Simulation summary

DFT (PBEsol) gives Al2 Ga2 P1 Sb3 (Pm) a mean distance from Sb to its 4 nearest neighbours of 2.641 Å and a mean distance from P to its 4 nearest neighbours of 2.428 Å.

hybrid DFT (HSE06) gives Al2 As2 In2 P1 Sb1 (Cmm2) a mean distance from Sb to its 4 nearest neighbours of 2.680 Å.

DFT (r2SCAN) predicts that As1 Ba4 Sb3 Y4 (Amm2) has a mean distance from Sb to its 4 nearest neighbours of 3.249 Å.